crystal, symmetry, system, functional, strain component in the direction normal to (0001) [%]
TaMo3S8, P-6m2, -1.5% biaxial strain in the (0001) plane, PBE+D3(BJ), 0.469
ordered Hf₀.₂Ti₀.₈Se₂, P3̄m1, "(0001) biaxial strain, ε = -1.6%", PBE+D3(BJ), 0.754
Ce3TaO6Cl3, P63/m, +2.4% biaxial strain in the (0001) plane, DFT (PBEsol), -0.981
ZrPt₃Se₅Te₃, P3m1, "(0001) biaxial strain, ε = -1%", PBE+D3(BJ), 1.144
ordered MoS₀.₂₅Se₁.₇₅, P3m1, "(0001) biaxial strain, ε = -1.6%", PBE+D3(BJ), 0.663
SrCeO₃, P3m1, "(0001) biaxial strain, ε = +0.8%", DFT (PBE), -0.846
corundum-type In₂O₃, -, "(0001) biaxial strain, ε = -0.8%", DFT (PBEsol), 0.885
L11 PtCu, -, "(0001) biaxial strain, ε = +2%", DFT (PBE), -1.709
TaVN₂, P6̄, "(0001) biaxial strain, ε = -1%", DFT (PBE), 0.468
ordered Sn₀.₅Ge₀.₅Te, R3m, "(0001) biaxial strain, ε = +2%", DFT (PBEsol), -2.047
La2VMoN4, P-6m2, +2% biaxial strain in the (0001) plane, DFT (PBEsol), -1.631
GaAlO3, R3c, +0.5% biaxial strain in the (0001) plane, DFT-LDA, -0.320
ordered Cd₀.₅Zn₀.₅Se₀.₅Te₀.₅, R3m, "(0001) biaxial strain, ε = -1.6%", DFT (PBE), 1.108
SiO2, P6222, +1.2% biaxial strain in the (0001) plane, DFT (PBE), -1.443
ordered LiTa₀.₅Nb₀.₅O₃, R3, "(0001) biaxial strain, ε = -1%", DFT (PBE), 0.591
ordered Ge₀.₈₇₅Si₀.₁₂₅, P3m1, "(0001) biaxial strain, ε = -1%", DFT (PBE), 0.344
Li₆CdIn₅, P3m1, "(0001) biaxial strain, ε = -1.6%", DFT (PBEsol), 0.312
Cs4CdNi3F12, R-3m, +1.2% biaxial strain in the (0001) plane, r2SCAN meta-GGA, -0.866
Y3TiO6, P-62m, +2% biaxial strain in the (0001) plane, r2SCAN meta-GGA, -1.526
Ga₂NAs, P3m1, "(0001) biaxial strain, ε = -1.2%", DFT (PBEsol), 0.610
In₃PAs₂, P3m1, "(0001) biaxial strain, ε = -1.5%", DFT (PBE), 0.861
LiSr₃IrO₆, R3̄c, "(0001) biaxial strain, ε = +1%", DFT (PBEsol), -0.621
ordered SnSi₁.₅Ge₀.₅C₂, P3m1, "(0001) biaxial strain, ε = -2.25%", rev-vdW-DF2, 0.370
SnGeBi2Te5, R3m, -0.5% biaxial strain in the (0001) plane, rev-vdW-DF2, 0.468
ordered Ge₀.₂₅Si₀.₇₅, R3m, "(0001) biaxial strain, ε = +3%", DFT (PBE), -1.082
FePtNi₄, P3m1, "(0001) biaxial strain, ε = -1%", DFT (PBEsol), 0.736
GdInN₂, R3̄m, "(0001) biaxial strain, ε = +2%", DFT (PBE), -1.251
Cs2ZrBr3I3, R3m, +1% biaxial strain in the (0001) plane, r2SCAN meta-GGA, -0.548
AuAg₃In, R3m, "(0001) biaxial strain, ε = -1.5%", DFT (PBEsol), 1.379
LiPt₂Sn, P6₃/mmc, "(0001) biaxial strain, ε = +1.5%", r2SCAN meta-GGA, -1.631
ordered CdS₀.₂₅Se₀.₅Te₀.₂₅, P3m1, "(0001) biaxial strain, ε = +0.5%", r2SCAN meta-GGA, -0.443
ordered W₀.₅Mo₀.₅SSe, P3m1, "(0001) biaxial strain, ε = -2.4%", PBE+D3(BJ), 0.894